{"compound": "thermal ALD of NiSi2 on Si-terminated NiSi2(111) from NiCp(NO), then SiH3Cl", "system": "doses: 10 Pa for 2 s then 100 Pa for 10 s, with 5 s purges", "method": "a mean-field microkinetic model on RPBE//rev-vdW-DF2 (worse than guessing on published processes)", "remark": "this model missed its lab check; growth from the precursor alone may be false; the model has no sink for the precursor's carbon, so any that stays limits growth; some by-products' volatility is assumed; saturation is unsure, as dense layers rebuild the surface; no growth of NiSi2, with solid C favoured; that may be false, as this functional puts deposition too far uphill; not yet steady", "net Ni loading per cycle at T = 400 °C [atoms/nm²]": 0.020, "net Si loading per cycle at T = 400 °C [atoms/nm²]": 0.011}
{"compound": "thermal ALD of NiSi on Ni/Si-terminated NiSi(111) using NiCl₂ and then SiH₂I₂", "system": "doses: 10 Pa for 2 s then 100 Pa for 10 s, with 5 s purges", "method": "a mean-field microkinetic model on rev-vdW-DF2 (worse than guessing on published processes)", "remark": "this model missed its lab check; growth from the precursor alone may be false; some by-products' volatility is assumed; by-products leave only because the model's crowding weakens their binding; self-limited growth; the amount may depend on the film's assumed reach; growth may be false, as a reactant would probably just condense", "net Ni loading per cycle at T = 200 °C [atoms/nm²]": 14, "net Si loading per cycle at T = 200 °C [atoms/nm²]": 18}
{"compound": "thermal ALD of Ni2Si on Ni-terminated δ-Ni2Si(100) (axes b < a < c) from NiCp(NO), then Si2Cl6, then H2", "system": "doses: 10 Pa for 2 s then 100 Pa for 10 s then 100 Pa for 10 s, with 5 s purges", "method": "a mean-field microkinetic model on RPBE//rev-vdW-DF2 (worse than guessing on published processes)", "remark": "this model missed its lab check; the precursor already loosens a ligand as it lands; the model has no sink for the precursor's carbon, so any that stays limits growth; self-limited growth, off the film's composition", "net Ni loading per cycle at T = 300 °C [atoms/nm²]": 3.3, "net Si loading per cycle at T = 300 °C [atoms/nm²]": 0.00, "net Ni loading per cycle at T = 400 °C [atoms/nm²]": 2.7, "net Si loading per cycle at T = 400 °C [atoms/nm²]": 0.00}